Calculated properties

orthorhombic BaIn<sub>2</sub>Sb<sub>4</sub> [Pnma] by r2SCAN+rVV10 with independent particles and HSE06's gap, at long wavelengths => zero-frequency birefringence at the independent-particle level 0.952, independent-particle refractive index in the long-wavelength limit 4.48
monoclinic BiLiO<sub>6</sub>Si<sub>2</sub> [C2/c] by r2SCAN with independent particles and HSE06's gap, at long wavelengths => zero-frequency birefringence at the independent-particle level 0.078, independent-particle refractive index in the long-wavelength limit 1.83
tetragonal O<sub>4</sub>TaV [I4<sub>1</sub>md] by r2SCAN+U with independent particles and r2SCAN+U's gap, at long wavelengths => zero-frequency birefringence at the independent-particle level 0.006, independent-particle refractive index in the long-wavelength limit 2.46
orthorhombic AlAs<sub>3</sub>Ca<sub>3</sub> [Pnma] by r2SCAN+rVV10 with independent particles and HSE06's gap, at long wavelengths => zero-frequency birefringence at the independent-particle level 0.026, independent-particle refractive index in the long-wavelength limit 2.92
tetragonal Be<sub>2</sub>CuGaSe<sub>4</sub> [I-4] by r2SCAN with independent particles and HSE06's gap, at long wavelengths => zero-frequency birefringence at the independent-particle level 0.001, independent-particle refractive index in the long-wavelength limit 2.53
pyroxene CaGe<sub>2</sub>O<sub>6</sub>Zn by r2SCAN with independent particles and HSE06's gap, at long wavelengths => zero-frequency birefringence at the independent-particle level 0.044, independent-particle refractive index in the long-wavelength limit 1.79
monoclinic Cu<sub>5</sub>I<sub>6</sub>Li [C2] by r2SCAN with independent particles and HSE06's gap, at long wavelengths => zero-frequency birefringence at the independent-particle level 0.002, independent-particle refractive index in the long-wavelength limit 2.20
chalcopyrite CGSe by an independent-particle absorption spectrum (r2SCAN, shifted to HSE06's gap) => zero-frequency birefringence at the independent-particle level 0.010, difference in optical absorption threshold between polarizations 0.11 eV, independent-particle refractive index in the long-wavelength limit 2.86, independent-particle electronic dielectric constant 8.16, calculated optical absorption edge minus bandgap 0.09 eV; vs experiment: size of the birefringence = 0.007 (ne > no), refractive index = 2.8 (chalcopyrite), electronic permittivity = 7.3 (298 K, from refractive index squared)
Gd2TiO5 [Pnma] by r2SCAN with independent particles and HSE06's gap, at long wavelengths => zero-frequency birefringence at the independent-particle level 0.016, independent-particle refractive index in the long-wavelength limit 2.01
pyrophanite (manganese metatitanate) [R-3] by r2SCAN+U with independent particles and r2SCAN+U's gap, at long wavelengths => zero-frequency birefringence at the independent-particle level 0.129, independent-particle refractive index in the long-wavelength limit 2.38; vs experiment: size of the birefringence = 0.27 (pyrophanite, at 589 nm), refractive index = 2.441 (pyrophanite, at 671 nm, in the basal plane)
tetragonal BeP<sub>4</sub>Si<sub>2</sub>Zn [I-4] by r2SCAN+rVV10 with independent particles and HSE06's gap, at long wavelengths => zero-frequency birefringence at the independent-particle level 0.020, independent-particle refractive index in the long-wavelength limit 2.98
tetragonal MgNa<sub>2</sub>SnTe<sub>4</sub> [I-42m] by r2SCAN+rVV10 with independent particles and G0W0's gap, at long wavelengths => zero-frequency birefringence at the independent-particle level 0.242, independent-particle refractive index in the long-wavelength limit 2.66
CaGeO3 wollastonite [P-1] by r2SCAN with independent particles and HSE06's gap, at long wavelengths => zero-frequency birefringence at the independent-particle level 0.043, independent-particle refractive index in the long-wavelength limit 1.68
monoclinic ordered Na<sub>0.75</sub>Li<sub>0.25</sub>GaSi<sub>2</sub>O<sub>6</sub> [P2] by r2SCAN with independent particles and HSE06's gap, at long wavelengths => zero-frequency birefringence at the independent-particle level 0.008, independent-particle refractive index in the long-wavelength limit 1.66
stannite CuInS<sub>4</sub>Zn<sub>2</sub> [I-42m] by r2SCAN+rVV10 with independent particles and HSE06's gap, at long wavelengths => zero-frequency birefringence at the independent-particle level 0.026, independent-particle refractive index in the long-wavelength limit 2.45
tetragonal ordered ZnSe<sub>0.2</sub>S<sub>0.8</sub> [I-4] by r2SCAN with independent particles and HSE06's gap, at long wavelengths => zero-frequency birefringence at the independent-particle level 0.000, independent-particle refractive index in the long-wavelength limit 2.32
Y2Hf2O5S2 [I4/mmm] by r2SCAN with independent particles and HSE06's gap, at long wavelengths => zero-frequency birefringence at the independent-particle level 0.000, independent-particle refractive index in the long-wavelength limit 2.18
monoclinic GeNb<sub>2</sub>O<sub>6</sub> [C2/c] by r2SCAN with independent particles and G0W0's gap, at long wavelengths => zero-frequency birefringence at the independent-particle level 0.175, independent-particle refractive index in the long-wavelength limit 2.32
tetragonal BeCu<sub>2</sub>SiTe<sub>4</sub> [I-4] by r2SCAN with independent particles and HSE06's gap, at long wavelengths => zero-frequency birefringence at the independent-particle level 0.002, independent-particle refractive index in the long-wavelength limit 3.05
tetragonal BaLa<sub>2</sub>O<sub>5</sub>Zn [I4/mcm] by r2SCAN with independent particles and HSE06's gap, at long wavelengths => zero-frequency birefringence at the independent-particle level 0.017, independent-particle refractive index in the long-wavelength limit 2.03
monoclinic In<sub>4</sub>MnS<sub>8</sub>Zn [Cm] by r2SCAN+rVV10 with independent particles and HSE06's gap, at long wavelengths => zero-frequency birefringence at the independent-particle level 0.097, independent-particle refractive index in the long-wavelength limit 2.42
orthorhombic SiAs2 [Pbam] by r2SCAN+D4 with independent particles and HSE06's gap, at long wavelengths => zero-frequency birefringence at the independent-particle level 0.211, independent-particle refractive index in the long-wavelength limit 3.23
orthorhombic Gd<sub>2</sub>W<sub>3</sub>O<sub>12</sub> (gadolinium tungstate) [Pbcn] by r2SCAN+U with independent particles and r2SCAN+U's gap, at long wavelengths => zero-frequency birefringence at the independent-particle level 0.006, independent-particle refractive index in the long-wavelength limit 1.76
Pb(C3H2O2N3)Br·H2O [Pna21] by r2SCAN with independent particles and HSE06's gap, at long wavelengths => zero-frequency birefringence at the independent-particle level 0.101, independent-particle refractive index in the long-wavelength limit 1.80